Computed values

Nb2PtAl3 in P63/mmc, #194, (10-10) face, 13.5 Å thick film | DFT-HSE06 (remark: doubtful: it includes the strain energy of another functional's geometry) | surface energy γ: 2.1 J m-2
Sn4Ge2S3Te3 in Pm, As substituting for Te (next to 6 Sn), 1 in 6 | DFT-HSE06 | theoretical energy separation between the highest filled and lowest empty states: 0.000 eV
KLiCu2Cl4 in I222, (100) surface, 12.7 Å film | DFT-PBEsol | EA: 3.2 eV
BeZn2SSe2 in Imm2, #44 | DFT-HSE06 | formation energy from the elements: -0.9 eV/atom
Ruddlesden–Popper Sr3V2O7 | DFT-PBEsol | average DOS within approximately ±0.4 eV of the Fermi level: 0.301 states/eV per atom
NbMoCr4 in F-43m, #216, Re_Mo defect, 1-in-4 replacement | DFT-HSE06 | average DOS within approximately ±0.4 eV of the Fermi level: 0.868 states/eV per atom
HfAu2Al in Fm-3m, #225, Zn_Au defect, 1-in-16 replacement | r2SCAN+SOC | average DOS within approximately ±0.4 eV of the Fermi level: 0.292 states/eV per atom
Sn3GeS4Se4 in Pm, #6, sheet, 2L | r2SCAN+D3(BJ) | cleavage energy: 0.3 J m-2
SnGe2Se2Te in Cmc21, #36, (110) face, 5.7 Å thick film | DFT-r2SCAN | surface energy γ: 0.1 J m-2
Ni3AsS in Pmc21, #26, (010) face, 12.9 Å thick film | DFT-r2SCAN | mean NN distance: 2.200 Å | geometric slab thickness excluding atomic radii: 11.27 Å | minimum atomic pair distance r_min: 2.150 Å
ZrAgAl in P31m, #157, neutral Zr_Al defect, 27-atom supercell, referenced to the pure elements | DFT-PBEsol | energy of formation: 2.0 eV
Sr2IrPt3Al4 in C222, #21, Zn_Pt defect (4-fold site), 1-in-9 replacement | MACE-MPA-0 (machine-learned potential) | substitution energy E_sub: 1.9 eV
Cu3VS2Te2 in Cmm2 | DFT-HSE06 | theoretical widest band gap in the vicinity of the Fermi level: 1.277 eV | theoretical energy separation between the highest filled and lowest empty states: 1.277 eV
Ba2SrMg3O6 in C2 | DFT-PBEsol | electron effective mass m*: 0.40 m0
half-Heusler NaCdAs, (110) face, 9.2 Å thick film | r2SCAN+rVV10 | surface energy γ: 0.5 J m-2
Y2Pd2In, (100) film, ~8 Å thick | DFT-r2SCAN | average DOS within approximately ±0.2 eV of the Fermi level: 0.617 states/eV per atom